CaCu4In (space group F-43m), Zr atom occupying a Ca lattice site (ZrCa), site fraction 1/4 by r2SCAN -> a 7.143 angstrom, mean distance between the dopant and its 16 nearest neighbours 2.955 angstrom, per-atom volume change ΔV/V_0 -1.815 %
Ta7PbW8 (space group C2/m), far pair by r2SCAN -> shortest Pb···Pb pair distance d_min 5.379 angstrom
TbPd2Sn (space group Fm-3m), (110) slab, thickness t = 4.7 Å by PBEsol -> net spin moment 1.47 μ_B/atom
TiTa5Al2C4 (space group P3m1), Ge atom occupying an Al lattice site (GeAl) (next to 6 Al and 6 Ta), site fraction 1/8 by r2SCAN -> average DOS within approximately ±0.4 eV of the Fermi level 0.272 states/eV per atom
Sc7NiCl12 (space group R-3), neutral Sc interstitial, 40-atom cell, from the pure elements by PBEsol (remark: doubtful) -> defect formation energy 0.67 eV
InGa2AlSb4 (space group I-42m), Si atom occupying an Al lattice site (SiAl), site fraction 1/5 by HSE06 -> computed E_LUMO − E_HOMO 0.000 eV
VCuAl (space group I4mm), neutral vanadium antisite on the Al site, 27-atom supercell, elemental reference states by PBEsol -> defect formation energy 0.91 eV
PdNiCu2 (space group R-3m), (11-20) slab, thickness t = 3.9 Å by PBEsol -> workfunction 4.70 eV
Fe6Ga2Al (space group C2/m) by r2SCAN -> average DOS within approximately ±0.2 eV of the Fermi level 0.348 states/eV per atom, spin polarisation near the Fermi level -16.75 %, maximum local spin moment 2.726 μ_B
Cd4IBr7 (space group Pm) by r2SCAN+D3(BJ) -> alloy formation enthalpy from the R-3m parent compounds CdBr2 and CdI2 4.946 meV/atom
AgH3NBr (space group P21/m) by HSE06 -> computed largest energy gap near the Fermi level 3.820 eV, computed E_LUMO − E_HOMO 3.820 eV
In3Ga3SSe5, Ge atom occupying a Ga lattice site (GeGa) (next to 1 In, 2 S and 1 Se) in a sheet, site fraction 1/9 by HSE06 (remark: doubtful: it includes the strain energy of another functional's geometry) -> substitution energy E_sub 1.85 eV
Cu2MoBr6 (space group R-3), 2D form, 2L by LDA -> workfunction 5.77 eV
Pt6AuGa (space group P4/mmm), neutral Ga vacancy, 32-atom cell by HSEsol -> average DOS within approximately ±0.4 eV of the Fermi level 0.683 states/eV per atom
LiIrBi2O6 (space group R3), Ge atom occupying a Bi lattice site (GeBi) (site 2 of 2), site fraction 1/6 by BLYP (remark: doubtful: it includes the strain energy of another functional's geometry) -> substitution energy E_sub 0.65 eV
Ta6C5N (space group Amm2) by r2SCAN -> average DOS within approximately ±0.4 eV of the Fermi level 0.435 states/eV per atom, alloy formation enthalpy from the P-62m parent compounds TaN and TaC -23.66 meV/atom